Computed values

## copper (#225), (430) surface plane, unreconstructed, vicinal to (110)
DFT-PBEsol results
remark: not checked against measurements
WF: 4.46 eV
measured: Cu (Fm-3m): work function 4.7 eV (photoelectric)